First-principles data

## amorphous Al2O3 on amorphous InGaZnO4, O atom (bonded to 1 S at 1.67 Å, 1 Al at 2.01 Å and 1 In at 2.06 Å; bonded to the added S; 1.7 Å into the amorphous InGaZnO4 from the interface) at an O vacancy with added S (charge +2; 1.6 Å into the amorphous InGaZnO4 from the interface) in a stack
DFT-HSE06 results
remark: one small model of the interface
IAO partial charge on O in the ground state: -0.72 e